Simulation summary

[PBE+D3(BJ)] Tl6Al2Ga4S3Se9 in Cm: average volume per atom = 27.0 Å³ per atom